{"compound": "bismuthinite (Bi2S3)", "space_group": "Pnma", "method": "DFT-r2SCAN", "surface energy weighted by Wulff facet area fractions [J/m^2]": 0.23, "Wulff area ratio A_{hkl}/A_total for the dominant form [%]": 39, "flatness of the Wulff construction": 1.55, "elongation of the equilibrium crystal shape": 1.49, "sphericity of the Wulff shape": 0.83, "ΔE_f (5 nm particle) [eV atom⁻¹]": -0.373}
{"compound": "TaTh2", "space_group": "I4/mcm", "method": "DFT-r2SCAN", "surface energy weighted by Wulff facet area fractions [J/m^2]": 1.31, "flatness of the Wulff construction": 1, "elongation of the equilibrium crystal shape": 1.05, "sphericity of the Wulff shape": 0.98, "ΔE_f (5 nm particle) [eV atom⁻¹]": 0.569}
{"compound": "ThGd2CaS6", "space_group": "Pmn2_1", "method": "DFT-r2SCAN", "surface energy weighted by Wulff facet area fractions [J/m^2]": 0.68, "flatness of the Wulff construction": 1.66}
{"compound": "PbS", "space_group": "P6_3/mmc", "method": "rev-vdW-DF2", "surface energy weighted by Wulff facet area fractions [J/m^2]": 0.42, "Wulff area ratio A_{hkl}/A_total for the dominant form [%]": 52, "flatness of the Wulff construction": 1, "elongation of the equilibrium crystal shape": 1.06, "sphericity of the Wulff shape": 0.96, "ΔE_f (5 nm particle) [eV atom⁻¹]": -0.479}
{"compound": "Si3N4", "space_group": "P6/m", "method": "DFT-r2SCAN", "surface energy weighted by Wulff facet area fractions [J/m^2]": 2.33, "Wulff area ratio A_{hkl}/A_total for the dominant form [%]": 47, "flatness of the Wulff construction": 1, "elongation of the equilibrium crystal shape": 1.13, "sphericity of the Wulff shape": 0.93, "ΔE_f (5 nm particle) [eV atom⁻¹]": -0.941, "measured": "Si3N4 (phase not stated): mean surface energy = 1.8 J/m² (powder, clean, not oxidised)"}
{"compound": "BiAs3O6", "space_group": "P2_12_12_1", "method": "DFT-r2SCAN", "surface energy weighted by Wulff facet area fractions [J/m^2]": 0.16, "Wulff area ratio A_{hkl}/A_total for the dominant form [%]": 70, "flatness of the Wulff construction": 1.77, "elongation of the equilibrium crystal shape": 2.42, "ΔE_f (5 nm particle) [eV atom⁻¹]": -1.230}
{"compound": "Rh7AsP3", "space_group": "I4/mmm", "method": "DFT-r2SCAN", "surface energy weighted by Wulff facet area fractions [J/m^2]": 0.66, "Wulff area ratio A_{hkl}/A_total for the dominant form [%]": 74, "flatness of the Wulff construction": 5.65, "elongation of the equilibrium crystal shape": 1, "sphericity of the Wulff shape": 0.59, "ΔE_f (5 nm particle) [eV atom⁻¹]": -0.624}
{"compound": "Nb7Cu3O19", "space_group": "P6_3/m", "method": "r2SCAN+U", "remark": "with most of the surface rearranged", "surface energy weighted by Wulff facet area fractions [J/m^2]": 0.98, "flatness of the Wulff construction": 1, "elongation of the equilibrium crystal shape": 1.37, "sphericity of the Wulff shape": 0.95, "ΔE_f (5 nm particle) [eV atom⁻¹]": -2.503}